First-principles data

crystal; case; method; R_Rh–P [Å]
gaseous Rh(PMe3)⁺; triplet, cation of: (trimethylphosphine)rhodium; ωB97X-D3(BJ); 2.274